First-principles data

Q: What does rev-vdW-DF2 give for SiClOC(CH3)(CHC(CH3)(O)) on a PtSi(011) surface with an outermost Si layer (Miller indices for b < a < c)?
A: The d(O–Si) in the adsorbate is 1.66 Å and the d(Si–Cl) in the adsorbate is 2.06 Å.

Task: estimate the rev-vdW-DF2 result for SiH3OCH3(ads) on NbSi2(10-12) with Si termination (remark: some starts fell apart, so it may be short-lived).
Answer: d(O–Si) in the adsorbate 1.83 Å and maximum Si–H bond distance in the adsorbate 1.72 Å

Task: estimate the rev-vdW-DF2 result for SiI3OC(CH3)(CHC(CH3)(O)) adsorbed on Si-terminated MnP-type RhSi(011) (axes b < a < c) (remark: a lower, chelated state may have been missed).
Answer: d(O–Si) in the adsorbate 1.61 Å and maximum Si–I bond distance in the adsorbate 2.53 Å